YCuS$_{2}$ [P2$_{1}$2$_{1}$2$_{1}$], S-site P (PS) (site 1 of 2), substitution level 1/16 by DFT-HSE06 (remark: doubtful: it includes the strain energy of another functional's geometry) → ΔE$_{sub}$ 2.77 eV